Calculated properties

Crystal & Space group & System & Functional & Remark & Result \\
\hline
TeSO4 & Cc & neutral Li_i defect, periodic cell with 24 atoms & PBEsol & doubtful: the result may have an error that comes from the set-up or the analysis & maximum local spin moment 0.210 μ_B \\
ZnMg2S2Se & Cmc2_1 & (110) slab, film thickness 18.0 Å & r2SCAN+D3(BJ)-ATM+SOC & doubtful: it includes the strain energy of another functional's geometry & surface energy per unit area 0.60 J/m^2 \\
MgLa2N2 & I4/mmm & (110) surface, 10.6 Å film & PBEsol & - & density of states within about 0.2 eV of the Fermi energy 0.491 states/eV per atom \\
NbWMo2Si8 & I4/mmm & - & PBEsol & - & density of states within about 0.4 eV of the Fermi energy 0.233 states/eV per atom \\
AlBP2 & Pmn21 & - & r²SCAN & - & calculated bandgap energy 0.85 eV \\
Ru2SmSi2 & I4/mmm & - & PBEsol+U & - & density of states within about 0.2 eV of the Fermi energy 0.824 states/eV per atom; spin polarization near the Fermi level 37.34 %; maximum local spin moment 5.145 μ_B \\
Na15Rb2CsAs6 & P31m & - & PBEsol & - & frequency of the highest optical mode at Γ in the computed cell 221.6 cm^-1; mixing enthalpy with respect to P3m1 RbNa5As2 and P3m1 CsNa5As2 1.438 meV atom⁻¹ \\
BiAgAuSe3 & P2_1/m & (010) slab, film thickness 8.2 Å & PBEsol & - & mean NN distance 2.545 Å; slab thickness between the outermost nuclei 6.616 Å; smallest interatomic separation 2.404 Å \\
AlCuTi4 & P4/mmm & neutral V_Ti defect (next to 4 Al and 8 Ti), 24-atom host supercell, chemical potentials taken from the elemental phases & PBEsol & - & formation energy 2.44 eV \\
PtSn4S8Se2 & Cm & P_Se defect (site 2 of 2), 1/4 substitution & HSE06+D3(BJ) & - & calculated widest DOS gap near the Fermi level EF 0.782 eV; calculated electronic gap between occupied and empty levels 0.457 eV; total spin moment ms of the cell 1 μ_B; maximum local spin moment 0.424 μ_B \\
MnP-type vanadium(II) sulfide & - & (010) slab, film thickness 4.7 Å & r²SCAN & - & work function 4.37 eV \\
SnCa2Te3 & Immm & - & PBE0 & - & polycrystalline shear modulus in the Voigt-Reuss-Hill approximation 24.81 GPa; Young's modulus (Voigt–Reuss–Hill average) 61.97 GPa; Poisson's ratio (Hill) 0.249; isotropic aggregate VP 3.878 km/s; polycrystalline shear wave velocity 2.243 km/s; θD from elastic constants 231.9 K \\